Calculated properties

AlSb, sheet / MS2 / work function φ 4.24 eV
Ge, sheet / DFT-PBE (remark: doubtful) / work function φ 4.74 eV
TiSe<sub>2</sub>, sheet / rSCAN (remark: doubtful) / work function φ 5.48 eV
Nb<sub>4</sub>Te<sub>3</sub>SSe<sub>4</sub>, sheet, uniaxial ε = +1.6% along the shortest lattice translation / DFT-PBEsol (remark: doubtful) / work function φ 4.92 eV